thallium bismuth selenide (TlBiSe4) in P4/nbm / HSE06 / calculated direct gap Eg^dir 0.79 eV
double perovskite La2MgHfO6 / r2SCAN / calculated direct gap Eg^dir 5.00 eV
half-Heusler LiInSi / HSE06 / calculated direct gap Eg^dir 1.26 eV
Ba2Ca3Cu4HgO10 in P4/mmm / r2SCAN+U / calculated direct gap Eg^dir 1.39 eV
Cs1 Si1 Te4 Tl1 Zn1 in C2/c / HSE06 / calculated direct gap Eg^dir 1.97 eV / bandgap calculated with spin–orbit coupling (SOC) 1.79 eV / density 5.03 g/cc / energy relative to the most stable decomposition products 20 meV atom⁻¹
sodium metaborate (NaBO2) in R-3c / HSE06 / calculated direct gap Eg^dir 4.86 eV
Cd1 Ge1 O6 Te1 in P312 / HSE06 / calculated direct gap Eg^dir 4.35 eV / density 6.29 g/cc / energy relative to the most stable decomposition products -46 meV atom⁻¹
Cs2Rb2TiO4 in P-1 / HSE06 / calculated direct gap Eg^dir 3.75 eV / bandgap calculated with spin–orbit coupling (SOC) 3.71 eV